Calculations on OPb4Sb2 (space group I4/mmm) (cell parameters taken from Ca4Sb2O) with GGA-PBEsol yield a mean distance to the nearest neighbour of 2.651 Å and a mean distance from the Pb site to its first shell of neighbours of 2.467 Å.

Calculations on IrMoO5 (space group Amm2) (-2.4% biaxial strain in (001), no Poisson relaxation) with r²SCAN yield a mean distance to the nearest neighbour of 1.852 Å, a shortest distance from Ir to its first shell of neighbours of 1.836 Å and a longest distance from Ir to its first shell of neighbours of 2.053 Å.

With r2SCAN+rVV10, we obtain for Ge3PbSe4 (space group Pm) (+3% biaxial strain in (001), no Poisson relaxation) a mean distance to the nearest neighbour of 2.597 Å, a shortest distance from Pb to its first shell of neighbours of 2.868 Å and a longest distance from Pb to its first shell of neighbours of 3.623 Å.

With GGA-PBEsol, we obtain for AuPdSn2 (space group P-31m) (on the lattice of AuCuSn2) a mean distance to the nearest neighbour of 2.691 Å and a mean distance from the Pd site to its 8 nearest neighbours of 2.736 Å.

Calculations on Ru2Sc (space group P63/mmc) (+2.25% biaxial strain in (10-10), no Poisson relaxation) with r²SCAN yield a mean distance to the nearest neighbour of 2.690 Å, a shortest distance from Ru to its first shell of neighbours of 2.491 Å and a longest distance from Ru to its first shell of neighbours of 2.697 Å.

Calculations on Rh5B4 (space group P63/mmc) (+2.4% biaxial strain in the (10-10) plane, other dimensions held) with GGA-PBEsol yield a mean distance to the nearest neighbour of 2.127 Å, a shortest distance from Rh to its first shell of neighbours of 2.076 Å and a longest distance from Rh to its first shell of neighbours of 2.334 Å.

With DFT-LDA, we obtain for a sheet of MoWTe4 (-0.75% biaxial strain in its plane) a mean distance to the nearest neighbour of 2.692 Å, a height between the outermost atoms of 3.628 Å, a shortest distance from W to its first shell of neighbours of 2.695 Å and a longest distance from W to its first shell of neighbours of 2.697 Å.

With GGA-PBEsol, we obtain for ordered PbGe0.5Si0.5 (space group R3m) (cell parameters taken from Sn2GeSi) a mean distance to the nearest neighbour of 2.608 Å and a mean distance from the Pb site to its 4 nearest neighbours of 2.620 Å.

With r²SCAN, we obtain for Pb2Pt (space group P31m) a mean distance to the nearest neighbour of 2.818 Å, a lattice constant a of 6.626 Å, a lattice constant c of 6.180 Å and a mean distance from the Pb site to its 3 nearest neighbours of 2.837 Å.

Calculations on CuZr (space group Cm) (+3% biaxial strain in (010), no Poisson relaxation) with GGA-PBE yield a mean distance to the nearest neighbour of 2.686 Å, a shortest distance from Cu to its first shell of neighbours of 2.592 Å and a longest distance from Cu to its first shell of neighbours of 3.368 Å.

With rev-vdW-DF2, we obtain for AsGe2BiSe5 (space group P3m1) (on the lattice of SbGe2BiSe5) a mean distance to the nearest neighbour of 2.736 Å and a mean distance from the As site to its 6 nearest neighbours of 2.785 Å.

Calculations on TiO2 (space group Fm-3m) (on the lattice of ZrO2) with GGA-PBE yield a mean distance to the nearest neighbour of 2.209 Å and a mean distance from the Ti site to its 8 nearest neighbours of 2.209 Å.

With GGA-PBEsol, we obtain for 4H-Ge (+3.38% shear deformation between [1-100] and [0001]) a mean distance to the nearest neighbour of 2.453 Å, a shortest distance from Ge to its first shell of neighbours of 2.451 Å and a longest distance from Ge to its first shell of neighbours of 2.480 Å.

With GGA-PBE, we obtain for Br6Cs2LaLi (space group Fm-3m) (cell parameters taken from Cs2LiLaI6) a mean distance to the nearest neighbour of 3.288 Å and a mean distance from the Br site to its 2 nearest neighbours of 3.081 Å.

With DFT-LDA, we obtain for AuInSn (space group Cm) (+3% biaxial strain in the (001) plane, other dimensions held) a mean distance to the nearest neighbour of 2.862 Å, a shortest distance from Au to its first shell of neighbours of 2.839 Å and a longest distance from Au to its first shell of neighbours of 2.939 Å.

Calculations on ordered MoSe1.75Te0.25 (space group Pm) (+4.5% biaxial strain in (001), no Poisson relaxation) with PBE+D3(BJ) yield a mean distance to the nearest neighbour of 2.575 Å, a shortest distance from Se to its first shell of neighbours of 2.551 Å and a longest distance from Se to its first shell of neighbours of 2.569 Å.

Calculations on a sheet of SnSeTe (on the lattice of MoSeTe) with GGA-PBEsol yield a mean distance to the nearest neighbour of 2.961 Å, a height between the outermost atoms of 5.002 Å and a mean distance from the Sn site to its 6 nearest neighbours of 3.065 Å.

With GGA-PBE, we obtain for GaO6Pb2V (space group P4/mmm) (cell parameters taken from Pb2GaNbO6) a mean distance to the nearest neighbour of 2.111 Å and a mean distance from the V site to its 6 nearest neighbours of 1.958 Å.

Calculations on FeMnNiPt (space group Pmmm) (+2.25% shear deformation between [100] and [010]) with GGA-PBEsol yield a mean distance to the nearest neighbour of 2.556 Å, a shortest distance from Ni to its first shell of neighbours of 2.556 Å and a longest distance from Ni to its first shell of neighbours of 2.614 Å.

Calculations on Mo4GaSe4S4 (space group Cm) (-2.25% uniaxial strain along [001], other dimensions held) with GGA-PBEsol yield a mean distance to the nearest neighbour of 2.356 Å, a shortest distance from Mo to its first shell of neighbours of 2.317 Å and a longest distance from Mo to its first shell of neighbours of 2.903 Å.

Calculations on Al2GeO7Si (space group Cm) (cell parameters taken from Sc2GeSiO7) with GGA-PBE yield a mean distance to the nearest neighbour of 1.762 Å and a mean distance from the Al site to its 6 nearest neighbours of 2.150 Å.

With r²SCAN, we obtain for HIn2N (space group R3m) (cell parameters taken from Li2HN) a mean distance to the nearest neighbour of 1.453 Å and a mean distance from the In site to its first shell of neighbours of 2.180 Å.

With GGA-PBE, we obtain for a sheet of Sc2SeTe2 a mean distance to the nearest neighbour of 2.796 Å, a height between the outermost atoms of 6.697 Å, a lattice constant a of 4.065 Å and a mean distance from the Sc site to its 6 nearest neighbours of 2.894 Å.

With DFT-LDA, we obtain for C49-Si2Ti (+3% shear deformation between [100] and [010]) a mean distance to the nearest neighbour of 2.468 Å, a shortest distance from Si to its first shell of neighbours of 2.379 Å and a longest distance from Si to its first shell of neighbours of 3.107 Å.